First-principles data

Compound & Symmetry & Case & Theory & Remark & Result \\
\hline
triclinic C2H8ClN5O & P-1 & -3% axial strain in the [001] direction & rVV10 & - & computed band gap 4.2 eV \\
TiMnSe8 & P422 & - & DFT-LDA & without LO-TO splitting & highest zone-center phonon frequency 300 cm-1 \\
hexagonal vanadium-gallium & P63/mmc & keeping the V3Sn lattice & DFT (PBEsol) & - & density of states within about 0.2 eV of the Fermi level 1.558 states/eV per atom; spin polarisation near the Fermi level -5.64 %; largest spin moment on one atom 0.292 μB \\
orthorhombic PbZn3Se2Te2 & Pmm2 & - & TASK & - & computed smallest direct gap 2.423 eV \\
trigonal barium lead telluride (BaPb2Te3) & P-3m1 & - & PET-MAD-S 1.6 (machine-learned potential) & - & bulk modulus 36 GPa \\
Ga4NAs2Sb & R3m & - & PET-OMat-S (machine-learned potential) & without LO-TO splitting & highest zone-center phonon frequency 560 cm-1 \\
Sb4SSe3Te2 & R3m & -1% biaxial strain in the (0001) plane & rev-vdW-DF2 & - & computed band gap 0.3 eV \\
tetragonal lanthanum manganese titanium germanide (LaMnTiGe2) & I-4m2 & - & MACE-MPA-0 (machine-learned potential) & without LO-TO splitting & highest zone-center phonon frequency 246 cm-1 \\